First-principles data

- Pb2Sb2O4BrCl (Amm2): rSCAN CBM effective mass 0.33 m_0
- BiMg2Sr4AsSb2 (No. 6), on the lattice of Ba4Mg2BiAsSb2: HSE (remark: without LO-TO splitting) highest optical phonon frequency at Γ 264 cm^-1
- AgMgSr (No. 129): rev-vdW-DF2 formation energy -0.3 eV per atom
- LiGaSi (P63/mmc): mBEEF (remark: doubtful: the gap is so narrow that the bands may be inverted) hole effective mass m_h* harmonically averaged over directions 0.283 m_0
- ordered In0.5Al0.5P (No. 25): GGA-PBEsol atomic volume 23 A^3/atom
- AlGaInP3 (No. 186): RS-DDH computed direct band gap 1.805 eV
- Pd3NiSi8 (No. 221): SevenNet-0 (machine-learned potential) atomic volume 16 A^3/atom
- Hf2TiO6 (C2/m): BLYP one-third of the trace of the high-frequency dielectric tensor 4.536, isotropically averaged refractive index n(λ → ∞) 2.130
- PbB2GeO6 (No. 148): HSE formation energy -2.0 eV per atom
- CuAl2-type NiTa2: r²SCAN (remark: without LO-TO splitting) highest optical phonon frequency at Γ 346 cm^-1
- CuNiCa2 (No. 38): r²SCAN atomic volume 23 A^3/atom
- HfCdF6 (No. 225), on the lattice of ZnHfF6: HSE ⟨d_NN⟩ 1.952 Å, mean bond length between the Cd site and its 6 nearest neighbours 2.093 Å
- TaNbCr4 (I-4m2): HSE12s atomic volume 13 A^3/atom
- La2YF3At6 (Cm): PET-MAD-S 1.6+D3(BJ) (machine-learned potential) formation energy -2.5 eV per atom
- SnHf2Sb3 (No. 115): r²SCAN+SOC D(E) averaged from about 0.4 eV below to about 0.4 eV above E_F 0.321 states/eV per atom
- Ca2SnO4 (Pbam), at 12 GPa: r²SCAN+D3(BJ)-ATM lowest q = 0 optical phonon frequency ν_opt (minus sign if imaginary) 114.4 cm^-1, one-third of the trace of the high-frequency dielectric tensor 3.663, isotropically averaged refractive index n(λ → ∞) 1.914
- ScFrS2 (No. 194): PET-MAD-S 1.6 (machine-learned potential) formation energy -1.9 eV per atom
- HgS (No. 136): HSE formation energy -0.2 eV per atom [lab value: HgS (α (cinnabar), P3121): formation enthalpy = -58.2 kJ/mol (298 K)]
- GaRu2V (No. 225): RPA@PBEsol (remark: doubtful: it includes the strain energy of another functional's geometry) formation energy -0.5 eV per atom
- FeCo3Ga4 (P4/mmm): rVV10 (remark: doubtful) D(E) averaged from about 0.2 eV below to about 0.2 eV above E_F 0.579 states/eV per atom, spin polarization P close to the Fermi level -21.53 %
- half-Heusler PtTiGe: GGA-PBEsol atomic volume 17 A^3/atom
- AlHgSc2 (No. 123): GGA-PBEsol computed band gap E_g 0.0 eV
- Zr3B4 (No. 71): HSE (remark: doubtful: it includes the strain energy of another functional's geometry) formation energy -0.9 eV per atom
- IrBaLiH6 (No. 216): r²SCAN lowest q = 0 optical phonon frequency ν_opt (minus sign if imaginary) -57.29 cm^-1, one-third of the trace of the high-frequency dielectric tensor 3.615, isotropically averaged refractive index n(λ → ∞) 1.901, birefringence Δn (n_e − n_o) 0.000